Computed values

compound; symmetry; system; functional; remark; result
OH-terminated amorphous SiO₂ (4.1 OH/nm²); -; "reaction O-H* + O-AlMe2* → (O)2AlMe* + CH4 (later ligand exchange; following O-H* + AlMe3 → O-AlMe2* + CH4; the grafted Al is bonded to one O and one OH of the surface), 1.45 nm² cell"; transition-state theory on ωB97M-V//r2SCAN+rVV10; "r2SCAN+rVV10 missed its lab check on barriers; a higher saddle may lie on the way; one patch of a glass that a learned potential made"; "log k (base 10, s⁻¹), 100 °C 4.4; log k (base 10, s⁻¹), 200 °C 6.1; log k (base 10, s⁻¹), 300 °C 7.2; log k (base 10, s⁻¹), 400 °C 8.0"
InGaZnO4; P2/m; W on In's site, with its cations ordered, in its lowest form at each charge; HSE06; not checked against measurements; "(2+/+) charge transition level above the VBM 2.64 eV; ∂(ε(+2/+1) − E_VBM)/∂P -22 meV/GPa; pressure coefficient of the depth of the (+2/+1) charge transition level below the conduction band edge 45 meV/GPa"